Calculated properties

| Compound | Symmetry | System | Theory | Remark | Result |
|---|---|---|---|---|---|
| S8Sn3Ti | P2/m | - | PET-OMAD-S+D3(BJ) (machine-learned potential) | doubtful: it relaxed to a cell whose proportions differ from the given one's by over 8% | E_form -0.77 eV/atom |
| Eu2IP(11-20) slab | R-3m | 4.3 Å thick film | PBEsol | - | net magnetization 3.50 μB/atom |
| AuBaBiSe3(001) slab | P21/m | 9.1 Å thick film | HSE06 | - | IP 5.61 eV |
| Al2B3N5 | Imm2 | Ga replacing B (site 2 of 2), 1 in every 15 substituted | PBEsol | - | theoretical largest gap near EF 3.025 eV; theoretical gap between the highest occupied and lowest unoccupied levels 3.025 eV |
| RuSiY(100) slab | P4/nmm | 14.6 Å thick film | r2SCAN | - | theoretical band gap Eg 0.00 eV |
| Ag7Cu3(110) slab | P4/mmm | 8.1 Å thick film | PBEsol | - | surface energy 1.25 J/m2 |
| CrP8Ti | C2 | - | AM05 | - | net magnetization 0.05 μB/atom |
| MoNTa | P4/nmm | Au replacing Mo, 1 in every 8 substituted | HSE06 | - | density of states within about 0.4 eV of the Fermi energy 0.281 states/eV per atom |
| Pd6AgAl2 | Fmmm | - | r2SCAN | - | E_form -0.55 eV/atom |
| Ge2V(11-20) slab | P6222 | 6.3 Å thick film | r2SCAN | - | density of states within about 0.2 eV of the Fermi energy 0.570 states/eV per atom |
| SrIrZnO5 | C2/c | neutral O vacancy (site 1 of 3), 32-atom cell | r2SCAN | - | displacement d_max of the most displaced host atom 0.952 Å |
| AgCu4Zn5 | P4/mmm | - | SG4 | doubtful: it includes the strain energy of another functional's geometry | E_form -0.10 eV/atom |
| F2HLi | P63/mmc | neutral Li vacancy, 32-atom supercell, referenced to the pure elements | PBEsol | - | defect formation enthalpy ΔHf 7.32 eV |
| antifluorite K2Po | - | - | PET-MAD-S 1.6 (machine-learned potential) | - | E_form -1.12 eV/atom |
| BaAu2SnSe3S | P1 | - | HSE06 | - | volume 29.6 Å^3/atom |
| HgSe2Zn | Pna21 | - | Stillinger-Weber (force field) | without LO-TO splitting | highest Γ-point phonon frequency 316 cm⁻¹ |
| Au3Ni | C2/m | - | PBEsol | - | unit-cell parameter a 5.612 Å; unit cell dimension b 5.612 Å; lattice parameter c 8.311 Å |
| AgMgPd2 | P4/mmm | neutral Ag vacancy, 32-atom supercell, referenced to the pure elements | PBEsol | - | defect formation enthalpy ΔHf 1.67 eV |
| MnPd14Ag | P4/mmm | neutral Pd vacancy (site 1 of 5), 32-atom cell | PBEsol | - | density of states within about 0.4 eV of the Fermi energy 1.334 states/eV per atom; spin polarization near the Fermi level 5.05 %; net spin magnetization integrated over the cell 10.52 μ_B; maximum local spin moment 3.964 μ_B |
| FeGa2Ta6 | P-62m | - | SevenNet-l3i5 (machine-learned potential) | - | elastic constant C44 55.29 GPa; maximum phonon frequency at Γ (simulation cell) 222.8 cm⁻¹; polycrystalline Poisson's ratio ν (Hill average) 0.372; polycrystalline longitudinal sound velocity 3.983 km/s; shear sound speed (polycrystalline) 1.796 km/s; θD from the mean sound velocity 234.7 K |
| Pd4Ge | Cmmm | - | r2SCAN | - | unit-cell parameter a 4.021 Å; unit cell dimension b 9.996 Å; lattice parameter c 3.930 Å |
| HfMnIr2 | Fm-3m | (110) surface, 6.7 Å film | r2SCAN | - | density of states within about 0.2 eV of the Fermi energy 0.607 states/eV per atom; spin polarization near the Fermi level 14.93 %; maximum local spin moment 4.287 μ_B |
| MgRh2Ta | P4/mmm | - | PBEsol | - | unit-cell parameter a 3.018 Å; lattice parameter c 6.740 Å; ρ 11.12 g/cm^3; nearest-neighbor distance averaged over all atoms 2.701 Å; minimum atomic pair distance r_min 2.683 Å |
| CaCuO2 | P4/mmm | Ni substituting for Cu, 1 in 8 | PBEsol | - | net spin magnetization integrated over the cell 0.527 μ_B; maximum local spin moment 0.247 μ_B |
| La2Pt3ScSi4 | P-4m2 | neutral Sc antisite on the Pt site (4-fold site), 30 atoms per supercell | HSE06 | - | density of states within about 0.4 eV of the Fermi energy 0.280 states/eV per atom |
| BaIrRhSn2 | I-4m2 | - | r2SCAN | - | volume 24.2 Å^3/atom |
| HfSnO4 | Cmmm | - | PBEsol | - | me* 0.33 m0 |
| Cu4Pd5W | P4/mmm | neutral Cu vacancy (site 2 of 2), 40 atoms per supercell | BEEF-vdW | - | density of states within about 0.4 eV of the Fermi energy 0.753 states/eV per atom |
| LiTiP2O7 | P21 | Ge substituting for P (site 2 of 2), 1 in 8 | PBEsol | - | net spin magnetization integrated over the cell 3 μ_B; maximum local spin moment 0.643 μ_B |
| V15W | Cmmm | Ti substituting for V (site 4 of 7), 6.67% Ti | r2SCAN | - | density of states within about 0.4 eV of the Fermi energy 1.561 states/eV per atom |
| CoFe2Ni4 | I4/mmm | - | r2SCAN | - | volume 10.9 Å^3/atom |
| AuGa2NiRh4 | P4/mmm | - | PBEsol | - | unit-cell parameter a 4.001 Å; lattice parameter c 6.821 Å |